DFT results

tetragonal AlNi₃La₂Si₄ [No. 115] was studied in r²SCAN, where its absorptive part ε2 of the interband dielectric function averaged from 800 to 2500 nm equals 23.

Cs2Cd3ScF12 [R-3m] was studied in r²SCAN, where its F 2p electron count per atom (filled states) equals 5.7 and its EF-referenced center of mass of the occupied F 2p partial DOS equals -1.80 eV.